Calculated properties

| Crystal | Symmetry | Case | Theory | Remark | Result |
|---|---|---|---|---|---|
| monoclinic ZrO2 | P2_1/c, No. 14 | fluorine interstitial (F(i)), lowest formation energy configuration for each q | DD-r2SCAN | not checked against measurements | lowest principal value of the elastic dipole (positive if it expands the crystal) (charge -1, Fermi level at the valence band top) 0.8 eV; middle principal value of the elastic dipole (positive if it expands the crystal) (charge -1, Fermi level at the valence band top) 3.1 eV; highest principal value of the elastic dipole (positive if it expands the crystal) (charge -1, Fermi level at the valence band top) 6.7 eV |
| gaseous V(NH2) | - | name: amidovanadium | ωB97X-D3(BJ) | - | zero-point energy 0.644 eV |
| C54-TiSi2 | - | platinum–vacancy defect pair (PtTi–VTi), most stable configuration on the diffusion path | PBEsol | a rival form or path lies close; not checked against measurements | relaxation volume -5.7 Å³ |
| GaN | - | gallium vacancy (VGa), charge -1, spin 1, about Cs symmetry, nucleus: Ga with 4 N at 1.92 to 1.95 Å, 1.93 Å from the atom with the most spin, mean of 2 alike | PBEsol on HSE06 geometries | the sign means little, as η is near 1 | quadrupole coupling eQVzz/h of ⁶⁹Ga -10.2 MHz |
| bare Si(100), with buckled dimers (p(2×2)) | - | Si atom (bonded to O and 3 C) of intact adsorbed SiMe3(OMe), coverage 0.85 per nm² | HSE06 ΔSCF on r2SCAN+rVV10 geometries | not checked against measurements; at best metastable, as a reacted form is lower | core-level Si 2p3/2 binding-energy shift (relative to Si bonded to O and 3 C in gaseous SiMe3(OMe)) 0.75 eV |
| short-circuited TiN(111)/wz-Al0.67Sc0.33N(0001)/TiN(111) heterostructure with each electrode terminated by its Ti plane | - | 8 cation planes thick, ordered alloy with zigzag chains of the rarer cation, rock-salt TiN strained to fit the film, single domain, with 1/3 N added for each outermost cation at its top interface, polarized away from the top interface | RPBE on r2SCAN+rVV10 geometries | the same calculation in HSE06 missed its lab check; the electrode is strained by up to 5.6%; an interface reacted; carriers spilled into the film in r2SCAN+rVV10, so barriers and fields reflect a pinned band edge, not the interface | electron barrier (interface that the polarization points away from) -0.37 eV; electron barrier (interface that the polarization points toward) 1.67 eV; hole barrier (interface that the polarization points away from) 3.49 eV; hole barrier (interface that the polarization points toward) 1.44 eV |
| (CH3)2NNH2(a) → N(CH3)2(a) + NH2(a) on the iridium (111) surface | - | - | RPBE//rev-vdW-DF2 | not checked against measurements | reaction energy (each species adsorbed separately) -0.81 eV |
| one Mn atom on free-standing monolayer 1H-NbS2 with one S vacancy in the upper face | - | - | r2SCAN+rVV10 on rev-vdW-DF2 geometries | not checked against measurements; assumes that the spin changes freely; noisy, as this method makes the sheet falsely magnetic | barrier to pass through the sheet from where it lands (from above) 2.48 eV; barrier to pass through the sheet from where it lands (from below) 2.67 eV |
| bare Cu(111) | - | C atom (in CH3; bonded to 3 H, and to 3 Cu of the surface; one of 2 alike) of reacted InMe3 (split into CH3In (on Cu) and 2 × CH3 (on Cu)), coverage 1.14 per nm² | r2SCAN ΔSCF on r2SCAN+rVV10 geometries | its lab check passed, but had no case like this; other products may be lower | core-level C 1s binding energy (from the Fermi level, calibrated to one measured line) 283.72 eV |
| the gas-phase dissociation Ga(NMe2)3 → Ga(NMe2)2 + NMe2 | - | - | ωB97M-V//ωB97X-D3(BJ) | not checked against measurements | bond dissociation energy at 0 K 3.17 eV |
| polar orthorhombic (Pca21) HfO2 | - | (101) film at +1% biaxial strain, single domain, axis 1 the long one and 3 along the polarization as counted from fluorite | r2SCAN+rVV10 | not checked against measurements | piezoelectric constant e33 -1.36 C/m²; piezoelectric constant e31 -1.78 C/m²; piezoelectric constant e32 -1.39 C/m²; piezoelectric constant e15 -0.26 C/m²; piezoelectric constant e24 0.65 C/m² |
| Pd/1H-TaS2 monolayer with one upper-face S monovacancy (one Pd atom, no substrate) | - | deposited from above, final relaxed position, 47 atoms in the periodic sheet | rev-vdW-DF2 | - | work function (on the atom's side) 5.91 eV |